theta-tantalum(III) nitride, K-for-Ta substitution (K(Ta)), 1 out of 18 | r²SCAN+SOC (remark: doubtful: it includes the strain energy of another functional's geometry) | ΔE_sub 7.43 eV
tetragonal BaRh2SnAs in I4mm, No. 107, Sb-for-As substitution (Sb(As)), 1 out of 5 | HSE | ΔE_sub 0.59 eV
monoclinic ScCu4Ga3O8 in P2/m, No. 10, Cd-for-Ga substitution (Cd(Ga)) (site 3 of 3), 1 out of 6 | r²SCAN | ΔE_sub 2.88 eV
Zn4SSe3 in P-4m2, Cu substituting for Zn (next to 4 Se), 1 in 16 | r²SCAN+rVV10 | ΔE_sub 1.70 eV